{"compound": "Bi1 Pd6 Zn1", "space_group": "P4/mmm", "system": "Zn_Bi[0], 32-atom supercell", "method": "HSE06 hybrid DFT", "DOS within ~0.4 eV of E_F [states/eV per atom]": 0.555}
{"compound": "Se4 Te1 V1", "space_group": "P-1", "method": "TM", "remark": "doubtful: it includes the strain energy of another functional's geometry", "E_f [eV atom⁻¹]": -0.36}
{"compound": "Cd1 Pb5 S6", "space_group": "C2/m", "system": "(100) surface, t_film = 10.1 Å", "method": "GGA-PBEsol", "E_surf [J m-2]": 0.53}
{"compound": "Cu7GaSi2", "space_group": "I4/mmm", "method": "r2SCAN meta-GGA", "mean atomic volume [Å³ per atom]": 13.1}
{"compound": "Bi1 Ru1 Sc2", "space_group": "P4/mmm", "system": "(110) surface, t_film = 9.2 Å", "method": "r2SCAN meta-GGA", "remark": "doubtful", "DOS within ~0.2 eV of E_F [states/eV per atom]": 0.745}
{"compound": "Mo1 V2", "space_group": "I4/mmm", "system": "(110) surface, t_film = 6.4 Å", "method": "GGA-PBEsol", "DOS within ~0.2 eV of E_F [states/eV per atom]": 1.296}
{"compound": "Ag2 Cl3 Rb1", "system": "slab model of the (010) surface, slab thickness of about 8 Å, surface indexed in the ordered cell", "method": "GGA-PBEsol", "conduction band minimum below the vacuum level [eV]": 3.48}
{"compound": "Rh1 Sb2 Sr6", "space_group": "P-62m", "method": "HSE06 hybrid DFT", "theoretical energy gap [eV]": 0.00}
{"compound": "MnCrIr6", "space_group": "P-6m2", "method": "SevenNet-0 (machine-learned potential)", "bulk modulus K [GPa]": 289}
{"compound": "ordered In0.375Ga0.625Se0.625S0.375", "space_group": "P3m1", "system": "S_Se[0] (site 2 of 5), 64 atoms per supercell, pure elements as reference", "method": "HSE06+D3(BJ)", "remark": "doubtful: it includes the strain energy of another functional's geometry", "defect formation enthalpy ΔH_f [eV]": -0.18}
{"compound": "Zr6FeSi2", "space_group": "P31m", "method": "optPBE-vdW", "DOS within ~0.4 eV of E_F [states/eV per atom]": 1.054}
{"compound": "W3Ga", "space_group": "Pm-3n", "system": "Zn substituting for Ga, 1 in 8", "method": "GGA-PBEsol", "DOS within ~0.4 eV of E_F [states/eV per atom]": 0.365}